First-principles data

compound, space group, system, functional, remark, result, measured
CsRb2Ag3As2, "R-3m, No. 166", biaxially strained by -4.5% in the (0001) plane, GGA-PBEsol, -, electron effective mass m* 0.19 mₑ, -
Lu2S3, Pnma, on the lattice of Sb2S3, r²SCAN+D3(BJ), doubtful, extinction coefficient k at 589 nm 0.029, -
Co2Pt5Ni3Si5, R3m, -, GGA-PBEsol, -, density of states N(E) averaged over approximately EF ± 0.4 eV 0.845 states/eV per atom, -
GeSi3C3Sn, P3m1, "-3% uniaxial strain along [0001], other dimensions held", HSE06, -, density of states N(E) averaged over approximately EF ± 0.4 eV 0.074 states/eV per atom, -
Fe6PtNi, "Fm-3m, No. 225", biaxially strained by +2.25% in the (110) plane, GGA-PBEsol, -, mass per unit volume 10.32 g/cm³; ⟨dNN⟩ 2.529 Å; minimum first-shell distance around Ni 2.529 Å; longest Ni bond length in the first coordination shell 2.617 Å; strain perpendicular to the (110) plane -4.267 %, -
Ga2AlP2As, I4/mmm, -, PET-OMAD-S (machine-learned potential), -, E_form -0.13 eV atom⁻¹, -
VCdBr4, "C2/m, No. 12", magnetic configuration: parallel, r²SCAN+D3(BJ), -, cell volume per atom 27.3 A^3/atom, -
Nb2Sn2S7Se, "P3m1, No. 156", at 1 gigapascals, GGA-PBEsol, -, density of states N(E) averaged over approximately EF ± 0.4 eV 0.352 states/eV per atom, -
Ca4H6BrCl, C2/m, +1.5% uniaxial strain along [010], SevenNet-0 (machine-learned potential), -, cell volume per atom 14.7 A^3/atom, -
defect pyrochlore lead metastannate, -, at 6 gigapascals, r²SCAN+D3(BJ), -, density of states N(E) averaged over approximately EF ± 0.4 eV 0.538 states/eV per atom, -
TaCo2, "I4/mmm, No. 139", -, LAK, doubtful: it includes the strain energy of another functional's geometry, E_form -0.09 eV atom⁻¹, -
NaAu3ZrTe4, P-42m, -2.4% biaxial strain in the (100) plane, r²SCAN+SOC, -, energy relative to the unstrained structure 6.917 meV atom⁻¹; mean biaxial stress (tension positive) -1.543 GPa, -
Pt3S3TeSe2, Cm, -1.6% biaxial strain in the (001) plane, GGA-PBEsol, -, a-axis lattice constant 11.69 Å; b 3.643 Å; lattice constant c 8.332 Å; mass per unit volume 9.107 g/cm³; ⟨dNN⟩ 2.435 Å; minimum first-shell distance around S 2.358 Å, -
delafossite PdCoO2, -, applied [1-100]–[0001] shear of +3.6%, PBEsol+DMFT, -, largest long-lived d-shell local moment in the paramagnetic state 0.078 μB; maximum short-time (τ = 0) d-shell moment 1.037 μB; m*/m_band 1.233, -
MnBO3, "R-3c, No. 167", -, r²SCAN, -, magnetization M 0.80 μB per atom, -
Ca4AgAu2Bi, "R-3m, No. 166", -, PET-OMat-S (machine-learned potential), -, cell volume per atom 26.7 A^3/atom, -
rock-salt indium nitride, "Fm-3m, No. 225", -, BEEF-vdW, -, G_VRH 93.06 GPa; Hill Young's modulus EH 231.2 GPa; νH 0.242; longitudinal acoustic velocity (polycrystalline average) 5.810 km s⁻¹; transverse sound velocity vt of the polycrystalline aggregate 3.387 km s⁻¹; θD^el 473.5 K, InN (P63mc): Debye temperature = 660 K (298 K)
GeH3BCl5NSi, "P21/m, No. 11", -, B3LYP, -, calculated min. direct gap 6.846 eV, -
rock-salt strontium oxide, "Fm-3m, No. 225", biaxially strained by +2% in the (110) plane, TASK, -, calculated electronic band gap 4.95 eV, unstrained SrO (Fm-3m): band gap = 5.77 eV
PbAg2S2, "I41/amd, No. 141", -, GGA-PBEsol, -, electron effective mass m* 0.20 mₑ, -
antipolar orthorhombic hafnium oxide, -, +2% [100] uniaxial strain, HSE06+BSE, -, BSE refractive index at 589 nm 2.227, unstrained HfO2 (phase not stated): refractive index = 1.95 (infrared)
TaRhCu2, "Pmmn, No. 59", -, r²SCAN, -, mass per unit volume 12.46 g/cm³; ⟨dNN⟩ 2.572 Å; a-axis lattice constant 4.462 Å; b 5.169 Å; lattice constant c 4.749 Å; mean bond length between the Rh site and its 12 nearest neighbours 2.690 Å, -
Ni3AlSn2, P4/mmm, at 2.5 GPa, PET-OMat-S (machine-learned potential), -, cell volume per atom 14.5 A^3/atom, -
Cu3TaSe4, I-42m, -, PET-OMat-S (machine-learned potential), without LO-TO splitting, maximum zone-center phonon frequency (no LO-TO splitting) 254 cm-1, -